According to DFT (r2SCAN), LaYMo2N6 [Amm2] (-2.25% biaxial strain in the (010) plane) has an energy relative to the unstrained cell of 10.05 meV/atom and a mean in-plane stress, positive in tension of -4.973 GPa.

At the r²SCAN+D3(BJ) level, 1T-TiS2 [P-3m1] (+1.12% shear strain between [11-20] and [1-100]) shows an energy relative to the unstrained cell of 0.474 meV/atom and a shear stress of 0.695 GPa.

According to B1WC, ScInSe2 [P63/mmc] (+1% biaxial strain in the (0001) plane) has an energy relative to the unstrained cell of 1.124 meV/atom and a mean in-plane stress, positive in tension of 0.906 GPa.

At the r²SCAN+D3(BJ) level, gray elemental selenium (+1.12% shear, axes [0001] and [11̄00]) shows an energy relative to the unstrained cell of 0.232 meV/atom and a shear stress of 0.249 GPa.

At the DFT (r2SCAN) level, Ba1 Mg1 Se4 Zr1 [P4/nbm, no. 125] (ε_biax = +0.8% in the (001) plane) shows an energy relative to the unstrained cell of 0.662 meV/atom and a mean in-plane stress, positive in tension of 0.402 GPa.

According to DFT (r2SCAN), half-Heusler titanium cobalt antimonide (ε_biax = +1.6% in the (001) plane) has an energy relative to the unstrained cell of 8.211 meV/atom and a mean in-plane stress, positive in tension of 4.869 GPa.

At the r²SCAN+D3(BJ) level, Hf3 Pt1 Se8 [P3̄m1, no. 164] (+1.6% (0001) biaxial strain, out-of-plane dimension fixed) shows an energy relative to the unstrained cell of 6.158 meV/atom and a mean in-plane stress, positive in tension of 2.462 GPa.

At the r²SCAN+D4 level, Cs2SeI4 [I4/mmm] (+3% biaxial strain in the (001) plane) shows an energy relative to the unstrained cell of 3.530 meV/atom and a mean in-plane stress, positive in tension of 0.347 GPa.

At the DFT-PBEsol level, Ag2CO3 [P21/m] (+2.25% shear strain between [001] and [010]) shows an energy relative to the unstrained cell of 0.473 meV/atom and a shear stress of 0.542 GPa.

According to SevenNet-0 (machine-learned potential), Al3 Ga2 O8 [C2/m, no. 12] (+2% (010) biaxial strain, out-of-plane dimension fixed) has an energy relative to the unstrained cell of 8.999 meV/atom and a mean in-plane stress, positive in tension of 6.791 GPa.

At the DFT (LDA) level, La4 O4 Se3 [Amm2, no. 38] (ε_biax = -2.4% in the (010) plane) (remark: doubtful) shows an energy relative to the unstrained cell of 12.44 meV/atom.

According to PET-MAD-S 1.6 (machine-learned potential), Cu1 Ti1 W1 [P4/nmm, no. 129] (ε_biax = +1.2% in the (110) plane) has an energy relative to the unstrained cell of 4.138 meV/atom and a mean in-plane stress, positive in tension of 3.733 GPa.